DFT results

| compound | space group | case | method | largest long-lived d-shell local moment in the paramagnetic state [μB] | largest instantaneous d-electron local moment [μB] |
|---|---|---|---|---|---|
| cubic In2MnZnF6 | No. 225 | Cd atom occupying a Zn lattice site, site fraction 1/4 | PBEsol+DMFT | 4.914 | 4.922 |
| tetragonal Co4Pd5Ni4 | No. 87 | - | PBEsol+DMFT | 1.675 | 1.903 |
| rhombohedral Zn2CrAl3O8 | No. 166 | - | PBEsol+DMFT | 2.948 | 3.079 |
| tetragonal Sc4TiAl3 | No. 123 | neutral Ti monovacancy, cell size N_atoms = 32 | PBEsol+DMFT | 1.888 | 2.280 |